Within PBE-D3, HF/TFA (235 °C, 3000 Pa) (remark: the pressure is the additive's, beside 1,000 Pa of HF) is found to have a nitride-surface TS energy for the helper-assisted pathway of -0.63 eV, an additive-assisted fraction of nitride ER of 0.86, a saddle point energy for additive-assisted oxide etching of 0.03 eV and a log₁₀(selectivity for nitride) of 3.96.